Zn6S3Se2Te in P3m1, #156 (-0.75% biaxial strain in the (0001) plane) was studied in DFT (LDA), where its volume equals 20.9 Å³/atom.